{"compound": "the reaction CH* → C* + H* on Ru(10-11)", "method": "harmonic transition-state theory on r²SCAN+rVV10//rev-vdW-DF2", "remark": "the same calculation in rev-vdW-DF2 missed its lab check on barriers", "log₁₀ of the forward rate constant k_f (s⁻¹) at 200 °C": 5.3, "log₁₀ of the forward rate constant k_f (s⁻¹) at 300 °C": 6.8, "log₁₀ of the forward rate constant k_f (s⁻¹) at 400 °C": 7.8, "log₁₀(k_−1/s⁻¹), reverse step, per site with θ = 1 for each reacting adsorbate, T = 300 °C": 4.0}